Simulation summary

1. CaB2C14 (space group Cmmm): r2SCAN meta-GGA bulk modulus 125 GPa
2. Sn4Zn2Li3 (space group P63/mmc): r2SCAN meta-GGA net magnetic moment 0.0 μB/atom
3. tetragonal Ni3Ta: DFT (PBEsol) formation energy -0.4 eV/atom
4. MoNb2O8 (space group P21/c): r2SCAN meta-GGA electronic permittivity by r2SCAN 7.47
5. (11-22) Y4PbSi3O13 surface (space group P63): r2SCAN meta-GGA surface energy 1.4 J/m2
6. SrC6F (space group P-6m2): phonons alone in PBEsol, at 300 K mean free path of electrons at 300 K 21.6 nm
7. BiSmTe (space group P4/nmm): r2SCAN meta-GGA (remark: 4f moments left out) net magnetic moment 0.0 μB/atom
8. SnTe3O8 (space group Ia-3): r2SCAN meta-GGA density 5.86 g/cm³, energy above competing phases -17 meV/atom, cohesive energy 4.01 eV/atom; vs experiment: density 6.04 g/cm³ (cubic, calculated from lattice parameter, X-ray density)
9. In5YN6 (space group P3m1): r2SCAN meta-GGA formation energy -0.4 eV/atom
10. Gd2SbO2 (space group Cmce): r2SCAN meta-GGA volume 21 Å³/atom
11. VCuLi2S4 (space group P222), temperature: 300: Boltzmann equation in r2SCAN mean lattice thermal conductivity at 300 K by the Boltzmann equation in r2SCAN 4.89 W/(m K), lattice thermal conductivity in r2SCAN at 300 K in the worst direction 1.64 W/(m K), ratio of the lattice thermal conductivity in r2SCAN at 300 K in the best direction to that in the worst 6.7, mean width of the phonons, as a share of their frequency, in r2SCAN at 300 K 3.3 %, share of the lattice thermal conductivity that is tunnelling between modes at 300 K by the Boltzmann equation in r2SCAN 2.76 %
12. ZnGeN2 (space group P-4m2), temperature: 300, grain: 20: Boltzmann equation in PET-MAD, on a structure that the potential relaxed and DFT didn't mean lattice thermal conductivity in grains of 20 nm at 300 K by the Boltzmann equation in a learned potential 12.87 W/(m K)
13. Os2ReZr6 (space group I4/mmm): revTPSS net magnetic moment 0.0 μB/atom
14. Cs2PtTe4Se12 (space group P-4b2): r2SCAN+rVV10 bulk modulus 17 GPa
15. (011) LiGe2Br5 surface (space group Imm2): r2SCAN+rVV10 surface energy 0.1 J/m2
16. MoSc2N4 (space group Fd-3m): r2SCAN meta-GGA volume 12 Å³/atom